{"compound": "Si dangling bond back-bonded to three C atoms near the SiO2/4H-SiC(1-100) interface", "system": "0.3 Å into the 4H-SiC from interface 2, total charge 0, reaction: Si• + H2 → Si-H + H", "method": "RPBE", "remark": "one path at one site in one model; a doubtful saddle; no saddle lies above both ends; the same calculation in HSE06 missed its lab check", "forward barrier [eV]": 0.92}
{"compound": "Si0.75Ge0.25(001)/SiO2 interface with Si0.75Ge0.25 pseudomorphically strained to Si", "system": "Si dangling bond (backed by two Si and one Ge, a model of the Pb1 centre) near the interface, 1.0 Å into the Si0.75Ge0.25 from interface 1, total charge 0, reaction: Si-H + H2O → Si-OH + H2", "method": "HISS", "remark": "one path at one site in one model; not checked against measurements", "forward barrier [eV]": 2.35}
{"compound": "regular Si-Si bonding site near the interface of Si(001) with SiO2", "system": "0.2 Å into the amorphous SiO2 from interface 2, total charge 0, reaction: Si-Si + HF → Si-F + H-Si", "method": "r²SCAN+rVV10", "remark": "one path at one site in one model; not checked against measurements", "forward barrier [eV]": 0.86, "reverse barrier [eV]": 2.11, "reaction energy (final less initial state) [eV]": -1.26}
{"compound": "a regular O atom near the interface of amorphous HfO2 on amorphous In2O3", "system": "1.7 Å into the amorphous HfO2 from interface 2, total charge +1, reaction: O-H → H on another O, sought towards the channel's middle", "method": "HSE06 hybrid DFT", "remark": "one path at one site in one model; not checked against measurements", "forward barrier [eV]": 0.12}
{"compound": "threefold-coordinated Ge atom with one dangling bond and three Ge neighbours, near the interface between HfO2 and Ge(001)", "system": "0.7 Å into the Ge from interface 2, the lower (001) face of Ge against HfO2, total charge 0, reaction: Ge• + H2 → Ge-H + H", "method": "LC-ωPBE", "remark": "one path at one site in one model; the released atom ends up bonded, not free; an end point may not be fully relaxed; may include a change elsewhere in the stack; more than one step, with one saddle converged; the path dips below its start; not checked against measurements", "forward barrier [eV]": 0.74}
{"compound": "an O vacancy near the interface of amorphous HfO2 on amorphous SiO2", "system": "0.3 Å into the amorphous HfO2 from interface 1, total charge 0, reaction: the O vacancy + H2 → 2 H on its cations", "method": "HISS", "remark": "one path at one site in one model; the H2 is bound to the site; the reactants have a lower arrangement; not checked against measurements", "forward barrier [eV]": 0.28, "reaction energy (final less initial state) [eV]": -1.31}
{"compound": "O vacancy in the vicinity of the a-InGaZnO4/a-HfO2 interface", "system": "0.0 Å into the amorphous HfO2 from interface 1, total charge +1, reaction: H in the O vacancy → the vacancy + H on a nearby anion", "method": "r2SCAN meta-GGA", "remark": "one path at one site in one model; an end point may not be fully relaxed; may include a change elsewhere in the stack; more than one step, with one saddle converged; the path dips below its start; not checked against measurements", "forward barrier [eV]": 1.27}
{"compound": "threefold-coordinated Si atom with one dangling bond and three Si neighbours, near the interface between Al2O3 and Si(001)", "system": "0.9 Å into the Si from interface 1, the upper (001) face of Si against Al2O3, total charge +1, reaction: Si-H + H on an anion → bare Si + H2", "method": "HISS", "remark": "one path at one site in one model; a doubtful saddle; no saddle lies above both ends; the same calculation in HSE06 missed its lab check", "forward barrier [eV]": 2.19}
{"compound": "an O vacancy near the interface of amorphous SiO2 on amorphous InGaZnO4 (model 2)", "system": "0.5 Å into the amorphous SiO2 from interface 2, total charge +1, reaction: H in the O vacancy → the vacancy + H on a nearby anion", "method": "r2SCAN meta-GGA", "remark": "one path at one site in one model; not checked against measurements", "forward barrier [eV]": 2.72}
{"compound": "an O vacancy near the interface of amorphous HfO2 on amorphous InGa3Zn2O8", "system": "2.6 Å into the amorphous InGa3Zn2O8 from interface 2, total charge 0, reaction: the O vacancy + H2 → 2 H on its cations", "method": "r2SCAN meta-GGA", "remark": "one path at one site in one model; the H2 is bound to the site; not checked against measurements", "forward barrier [eV]": 0.38, "reverse barrier [eV]": 1.17, "reaction energy (final less initial state) [eV]": -0.79}
{"compound": "regular O atom near the interface of amorphous SiO2 on β-Ga2O3(-201)", "system": "5.8 Å into the amorphous SiO2 from interface 2, total charge +1, reaction: among the atoms of O-H, a step that breaks O-H and forms O-H", "method": "HISS", "remark": "one path at one site in one model; a more direct path may be much lower; not checked against measurements", "forward barrier [eV]": 1.71, "reverse barrier [eV]": 1.41}
{"compound": "dangling bond on a silicon atom with two nitrogen and one oxygen nearest neighbors, in the vicinity of the Si2N2O/Si(001) interface", "system": "3.4 Å into the amorphous Si2N2O from interface 2, total charge 0, reaction: Si-H + H′2 → Si-H′ + HH′", "method": "r²SCAN+rVV10", "remark": "one path at one site in one model; not checked against measurements", "forward barrier [eV]": 2.31, "reverse barrier [eV]": 2.31, "reaction energy (final less initial state) [eV]": 0.00}
{"compound": "Ge dangling bond backed by two Si and one Ge near the interface of SiO2 on relaxed Si0.25Ge0.75(001)", "system": "1.4 Å into the Si0.25Ge0.75 from interface 1, total charge 0, reaction: Ge• + H2O → Ge-OH + H", "method": "HSE06 hybrid DFT", "remark": "one path at one site in one model; the released atom ends up bonded, not free; not checked against measurements", "forward barrier [eV]": 1.52, "reverse barrier [eV]": 0.95, "reaction energy (final less initial state) [eV]": 0.57}
{"compound": "an O vacancy near the interface of amorphous HfO2 on amorphous InGaZn4O7", "system": "6.6 Å into the amorphous InGaZn4O7 from interface 2, total charge 0, reaction: the O vacancy + H2 → 2 H on its cations", "method": "HISS", "remark": "one path at one site in one model; not checked against measurements", "forward barrier [eV]": 0.88, "reverse barrier [eV]": 1.66, "reaction energy (final less initial state) [eV]": -0.78}
{"compound": "a regular In-O bond near the interface of amorphous Al2O3 on amorphous InGaZnO4", "system": "3.3 Å into the amorphous InGaZnO4 from interface 2, total charge 0, reaction: In-O + HF → In-F + H-O", "method": "r²SCAN+rVV10", "remark": "one path at one site in one model; the start was held apart, and is no minimum; the start is hardly a minimum; more than one step, with one saddle converged; the path dips below its start; not checked against measurements", "forward barrier [eV]": 0.01}
{"compound": "As dangling bond (backed by one Al, one Ga and one In) near the interface of Al2O3 on As-terminated In0.5Ga0.5As(001)", "system": "1.0 Å into the In0.5Ga0.5As from interface 2, the lower As-terminated (001) face of In0.5Ga0.5As against Al2O3, total charge 0, reaction: As• + NH3 → As-NH2 + H", "method": "LC-ωPBE", "remark": "one path at one site in one model; the dangling bond's spin starts on another atom; the bonds that change differ from those named; the released atom ends up bonded, not free; not checked against measurements", "forward barrier [eV]": 1.10, "reverse barrier [eV]": 1.70, "reaction energy (final less initial state) [eV]": -0.60}